Simulation summary

Al2 N1 P1 (P3m1) | PBE0 | theoretical band gap: 0.94 eV
Se1 Te1 Zn2 (P-4m2) | GW (G₀W₀@PBE) | theoretical band gap: 1.61 eV; vs observed: ZnSe0.5Te0.5 (alloy, F-43m): band gap = 2.12 eV